Fe [I4/mmm], -3% (100) biaxial strain
functional: r2SCAN
N(E) within ~0.4 eV of EF: 1.081 states/eV per atom
maximum site-projected spin moment: 2.356 μ_B
experimental value: unstrained Fe (γ, Fm-3m): ordered moment = 0.7 μB (for Fe, neutron diffraction)

CaNi₂P₂ [I4/mmm], ε_[001] = +2.4%, uniaxial
functional: PBE
calculated E_gap: 0.00 eV

ZnN2O6 [Pa-3], -4.5% biaxial strain in the (110) plane, other dimensions held
functional: PBEsol
direction-averaged hole mass mh (harmonic mean): 3.073 mₑ
strain energy per atom: 19.24 meV per atom
avg. in-plane stress (+ = tension): -5.632 GPa

CuCrTiTe4 [Ima2]
functional: r2SCAN
net magnetic moment μ: 0.44 Bohr magnetons per atom

FeCo3 [Cmmm]
functional: WC
enthalpy of formation: 0.03 eV atom⁻¹

Se₅Te₃W₄ [P3m1], ε_[11̄00] = -1%, uniaxial
functional: r2SCAN+rVV10
remark: doubtful
electron band mass: 0.45 mₑ

AsBIn₂P₂ [Imm2]
functional: LDA
K0: 85 GPa

LuO₈Ta₂Y [C2]
functional: r2SCAN
direction-averaged hole mass mh (harmonic mean): 1.837 mₑ
VRH shear modulus G: 78.50 GPa
Young's modulus E in the Hill approximation: 203.9 GPa
ν_VRH: 0.299
polycrystalline longitudinal elastic wave velocity vl: 5.622 km/s

FeB-type SiTi [Pnma], +0.8% (010) biaxial strain
functional: PBEsol
distance from Si to its farthest first-shell neighbor: 2.763 Å
strain component in the direction normal to (010): -0.556 %

PbGe [F-43m]
functional: PET-OMAD-S (machine-learned potential)
atomic volume: 31.6 A^3/atom

LuAlO3 [R32], on the lattice of ScAlO3
functional: r2SCAN
frequency of the lowest Γ-point optical mode (negative values denote imaginary frequencies): 140.1 1/cm

AlBi₂O₆Ti [Fm3̄m], at 9 GPa
functional: r2SCAN
cell parameter a: 7.605 Å
mass per unit volume: 8.890 g/cm³
mean NN distance: 2.036 Å
shortest O–neighbor distance in the first coordination shell: 1.864 Å
distance from O to its farthest first-shell neighbor: 1.939 Å
ΔV/V0: -4.034 %

Cl₈HfTi [P2]
functional: HSE06
calculated E_gap: 3.67 eV

SnGeSi2O8 [Imm2]
functional: PBEsol
calculated E_gap: 2.54 eV

HfS₂, sheet
functional: LDA
average in-plane Young's modulus of the sheet: 83.62 N/m

Al₂GaInP₄ [R3m], -2% (0001) biaxial strain
functional: PBE
atomic volume: 21.5 A^3/atom